Calculated properties

Within DFT-PBE, tetragonal CrTiN₂ (#123) (uniaxial strain ε = -1% along [001]) is found to have a lattice parameter a of 2.982 Å, a length of lattice vector c of 4.141 Å, a mass density of 5.769 g/cm³, an average nearest-neighbor distance of 2.070 Å, a min. Cr–1NN distance of 2.070 Å and a first-shell Cr bond distance (max.) of 2.108 Å.

Within DFT-PBE, orthorhombic Ti₂NbCN₂ (#38) (-0.5% (100) biaxial strain) is found to have a N(E) within ~0.4 eV of EF of 0.379 states/eV per atom.